{"formula": "rhombohedral potassium tin antimonide KSn2Sb2", "sg": "R-3m, No. 166", "xc": "r²SCAN+rVV10, with faces that a learned potential relaxed and DFT didn't", "energy of formation of a 5 nm nanocrystal based on surface slabs optimised with an ML potential instead of DFT [eV per atom]": -0.139}
{"formula": "Ni2GeO4", "sg": "Fd-3m", "xc": "r²SCAN+U, with faces that a learned potential relaxed and DFT didn't", "energy of formation of a 5 nm nanocrystal based on surface slabs optimised with an ML potential instead of DFT [eV per atom]": -1.434}